First-principles data

Ba3MgCd2O6 (C2) was studied in DFT-HSE06, where its volume equals 18.6 A^3/atom.